Simulation summary

DFT-PBE run on WMo3SSe7, two-dimensional crystal, -2% biaxial strain in its plane finished: directionally averaged hole effective mass (harmonic mean) = 0.631 m₀, elastic strain energy = 11.78 meV/atom, average in-plane stress σ2D (+ tensile, − compressive) = -3.019 N/m
DFT-PBE run on hexagonal La2O3 in P-3m1, trigonal, -1% uniaxial strain along [1-100] (remark: doubtful) finished: directionally averaged hole effective mass (harmonic mean) = 1.826 m₀
DFT (LDA) run on rubidium yttrium tin oxide (RbYSn2O6) in I-42m, tetragonal finished: directionally averaged hole effective mass (harmonic mean) = 1.086 m₀
rSCAN run on defect chalcopyrite CdGa2Se4 in I-4, tetragonal finished: directionally averaged hole effective mass (harmonic mean) = 0.362 m₀
DFT-PBE run on cesium sulfide (Cs2S3) in Cmc2_1, orthorhombic finished: directionally averaged hole effective mass (harmonic mean) = 3.256 m₀
rev-vdW-DF2 run on bismuth oxide (Bi2O3) in Fd-3m, cubic finished: directionally averaged hole effective mass (harmonic mean) = 3.131 m₀
DFT-PBEsol run on indium gallium aluminum oxide (InGaAl2O6) in R3, rhombohedral, -2.4% biaxial strain in the (0001) plane (remark: doubtful) finished: directionally averaged hole effective mass (harmonic mean) = 2.734 m₀
RPBE run on MgCdZn3Se5 in R3m finished: directionally averaged hole effective mass (harmonic mean) = 0.407 m₀
LAK run on indium vanadium oxide (InVO4) in Cmmm, orthorhombic finished: directionally averaged hole effective mass (harmonic mean) = 1.964 m₀
DFT-PBE run on strontium titanium lead oxide (Sr3Ti2PbO9) in P4/mmm, tetragonal finished: directionally averaged hole effective mass (harmonic mean) = 0.565 m₀
GLLB-SC run on GeBi3SbSe7 in P3m1, trigonal finished: directionally averaged hole effective mass (harmonic mean) = 0.203 m₀
BLYP run on cubic perovskite AgNbO3, on the lattice of NaNbO3 (remark: doubtful: the differences between the cells may be largely numerical noise or rounding) finished: directionally averaged hole effective mass (harmonic mean) = 1.642 m₀
DFT-PBEsol run on cadmium zinc scandium oxide (CdZnSc4O8) in F-43m, cubic finished: directionally averaged hole effective mass (harmonic mean) = 0.912 m₀
rev-vdW-DF2 run on AlB5N6 in Amm2, orthorhombic, at 1 GPa (remark: doubtful) finished: directionally averaged hole effective mass (harmonic mean) = 1.152 m₀
DFT-PBEsol run on Sr2AlTaO6 in P4/mmm, on the lattice of Sr2ScTaO6 (remark: doubtful) finished: directionally averaged hole effective mass (harmonic mean) = 1.381 m₀
DFT-PBEsol run on Tl3NbS2Se2 in Fmm2, orthorhombic finished: directionally averaged hole effective mass (harmonic mean) = 0.485 m₀
LAK run on CsH2PO4 in P21/m, +1.5% biaxial strain in the (001) plane (remark: doubtful) finished: directionally averaged hole effective mass (harmonic mean) = 5.441 m₀
DFT-PBE run on KRbSn2I6 in P4/mmm finished: directionally averaged hole effective mass (harmonic mean) = 0.044 m₀
DFT-PBEsol run on GeSiO4 in P21/c, -0.75% uniaxial strain along [001] finished: directionally averaged hole effective mass (harmonic mean) = 1.265 m₀, elastic strain energy = 0.474 meV/atom, longitudinal stress in uniaxial tension (+) or compression (−) = -2.372 GPa
DFT-PBEsol run on hafnium tin sulfide (HfSn3S8) in R-3m, rhombohedral, +1% biaxial strain in the (0001) plane finished: directionally averaged hole effective mass (harmonic mean) = 1.009 m₀, elastic strain energy = 1.068 meV/atom, ⟨σ∥⟩ (tension positive) = 0.895 GPa
LAK run on GeSb2S4 in R3m, rhombohedral, +0.5% uniaxial strain along [0001] finished: directionally averaged hole effective mass (harmonic mean) = 0.641 m₀
AM05 run on TiSiO4 in F-43m (remark: doubtful) finished: directionally averaged hole effective mass (harmonic mean) = 1.628 m₀
DFT (LDA) run on LiSrZrNbO6 in F-43m, cubic (remark: doubtful) finished: directionally averaged hole effective mass (harmonic mean) = 1.472 m₀
DFT-r2SCAN run on LiBiTiSnO6 in R3, rhombohedral, +2.25% uniaxial strain along [11-20] (remark: doubtful) finished: directionally averaged hole effective mass (harmonic mean) = 2.695 m₀
DFT (LDA) run on Zn2SSe in Cm, monoclinic finished: directionally averaged hole effective mass (harmonic mean) = 0.347 m₀
AM05 run on aluminum scandium oxide (AlSc3O6) in R3, rhombohedral, +3% uniaxial strain along [0001], other dimensions held (remark: doubtful) finished: directionally averaged hole effective mass (harmonic mean) = 2.259 m₀
DFT-PBEsol run on magnesium zinc oxide (Mg4ZnO5) in I4/m, tetragonal, -1% biaxial strain in the (001) plane (remark: doubtful) finished: directionally averaged hole effective mass (harmonic mean) = 1.820 m₀
optB88-vdW run on Mo2S3Se in P2_1/m, monoclinic, +1.5% uniaxial strain along [010], other dimensions held finished: directionally averaged hole effective mass (harmonic mean) = 0.741 m₀
DFT-PBE run on HfZrGeO6 in P3m1, trigonal finished: directionally averaged hole effective mass (harmonic mean) = 0.998 m₀
DFT-r2SCAN run on KZnCO3F in P-6m2, hexagonal, on the lattice of KCdCO3F (remark: doubtful) finished: directionally averaged hole effective mass (harmonic mean) = 2.644 m₀
DFT-PBEsol run on hafnium tin titanium oxide (HfSnTi2O8) in P2, monoclinic (remark: doubtful) finished: directionally averaged hole effective mass (harmonic mean) = 2.622 m₀
DFT-PBE run on GaAlP2 in P3m1, +0.5% uniaxial strain along [0001] finished: directionally averaged hole effective mass (harmonic mean) = 0.310 m₀, elastic strain energy = 0.258 meV/atom, longitudinal stress in uniaxial tension (+) or compression (−) = 0.791 GPa